DFT results

With ωB97M-V//ωB97X-D3(BJ), we obtain for gaseous RhF4 (name: rhodium tetrafluoride) a Rh 4d share of the extra electron's orbital in the relaxed anion of 70 %, a F 2p share of the extra electron's orbital in the relaxed anion of 29 % and a root-mean-square radius of the extra electron's orbital in the relaxed anion of 1.3 Å.
Calculations on thermal ALD of NiAl on Al/Ni-terminated NiAl(110) from Ni(acac)2, then Al(N(CH3)2)3, then H2 (doses: 10 Pa for 2 s then 100 Pa for 10 s then 100 Pa for 10 s, with 5 s purges, acac: acetylacetonate) with a mean-field microkinetic model on optB88-vdW//rev-vdW-DF2 (worse than guessing on published processes) (remark: this model missed its lab check; the model has no sink for the precursor's carbon, so any that stays limits growth; saturation is unsure, as dense layers rebuild the surface; no growth of NiAl, with solid Al2O3 favoured; that may be false, as this functional puts deposition too far uphill; the co-reactant alone keeps depositing its own metal; deposition starts late, within 200 more cycles) yield a net Al growth per cycle (400 °C) of 0.10 atoms/nm² and a net Ni growth per cycle (400 °C) of 0.10 atoms/nm².
With scalar-relativistic MP2, we obtain for the iron–technetium neutral-atom pair in isolation (lowest electronic state found, relative to the separate atoms) (remark: not checked against measurements) an interaction energy (0.3 Å apart) of 7323.0 eV, an interaction energy (0.35 Å apart) of 4898.8 eV, an interaction energy (0.4 Å apart) of 3412.9 eV, an interaction energy (0.45 Å apart) of 2436.3 eV, an interaction energy (0.5 Å apart) of 1782.2 eV and an interaction energy (0.6 Å apart) of 988.8 eV.
Calculations on a silicon-for-antimony substitution in B3 aluminum antimonide (charge -1, no free-carrier scattering, 1e20 defects/cm³) with PBEsol (partly with r²SCAN force constants) + T-matrix and Boltzmann transport (remark: the same calculation in r2SCAN missed its lab check on dopants that give free carriers; the defect's scattering is probably a little low) yield a mean phonon-defect scattering rate from the force-constant change alone (0.5 THz) of 0.0021 ns⁻¹, a mean phonon-defect scattering rate from the force-constant change alone (1 THz) of 0.056 ns⁻¹, a mean phonon-defect scattering rate from the force-constant change alone (1.5 THz) of 1.1 ns⁻¹, a mean phonon-defect scattering rate from the force-constant change alone (2 THz) of 4.6 ns⁻¹ and a mean phonon-defect scattering rate from the force-constant change alone (3 THz) of 1.9 ns⁻¹.
With B2GP-PLYP-D3(BJ)//ωB97X-D3(BJ), we obtain for the gas-phase dissociative electron attachment e⁻ + AlCl(NMe2) → Al(NMe2) + Cl⁻ (remark: not checked against measurements) a thermochemical threshold energy at 0 K of -0.18 eV.
With r²SCAN+rVV10, we obtain for one Ag atom on free-standing pristine graphene, at 2% biaxial tension (where it lands) (remark: this method missed its lab check) a distance from the sheet's mid-plane of 2.70 Å.
Calculations on a C atom (bonded to H and 2 C; C-C 1.37 to 1.41 Å) of intact adsorbed pyrrole on dried amorphous SiO2, with strained, exposed Si and 1.4 free OH per nm² (coverage 0.69 per nm²) with r²SCAN ΔSCF on r²SCAN+rVV10 geometries (remark: not checked against measurements; one small patch, and a learned potential made the glass; the surface is metastable, as it has a lower form) yield a core-level C 1s binding-energy shift (relative to C bonded to H and 2 C in gaseous pyrrole) of 1.51 eV, an initial-state part of the C 1s shift (relative to C bonded to H and 2 C in gaseous pyrrole) of 2.36 eV and a final-state (screening) part of the C 1s shift (relative to C bonded to H and 2 C in gaseous pyrrole) of -0.85 eV.
With r²SCAN+rVV10, we obtain for polar orthorhombic (Pca21) ZrO$_2$ with Al on 6.25% of the cation sites and compensating vacancies on 1.56% of the O sites (stress-free, one quasi-random Zr30Al2O63 cell) a volume per cation site of 33.60 Å³ and a mean polar displacement of the anions from their fluorite sites of 0.223 Å.
With HSE06-D3//r²SCAN+rVV10, we obtain for atomic H adsorbed on Ge(111), with one H on each top Ge atom (coverage 0.80 per nm²) (remark: not checked against measurements; at best metastable, as a reacted form is lower in r2SCAN+rVV10; a bond of the surface opens) an adsorption energy (negative if bound) of -0.74 eV and an adsorption energy (against half a free H2 molecule) of 1.52 eV.
Calculations on a boron-for-arsenic substitution in arsenic triselenide (C2/m) (on the 4i site with 6 Se neighbours at a mean 2.69 Å) with r²SCAN+rVV10 with HSE06 band edges (remark: unreliable, as a larger cell changes the relaxation energy greatly; this method missed its lab check on levels) yield a mean phonon energy (electron capture at charge -1) of 12 meV.
Calculations on an O atom (bonded to 2 In and 2 Ga; 3.05 Å from the defect) at interstitial H (charge -1; as H on metal; nearest metals In at 1.7 Å, Ga at 3.1 Å, Ga at 3.5 Å, Zn at 3.7 Å and Ga at 3.7 Å) in low-density a-InGaZnO$_4$ (ρ = 5.24 g/cm³) with r²SCAN (remark: such values missed their lab check; a learned potential made the glass; usually not the lowest form at this charge) yield a quadrupole coupling C_Q of ¹⁷O of -2.57 MHz and a field-gradient asymmetry η of 0.33.
With RPBE on rescaled r²SCAN geometries, we obtain for interstitial O in TiAl3 (I4/mmm) (another low site, O next to 3 Al and 1 Ti, 1.61 Å from the nearest ideal Al site) (remark: not checked against measurements) a relative energy (above r2SCAN's most stable site, which has O next to 3 Al and 2 Ti; without zero-point energy) of 0.06 eV.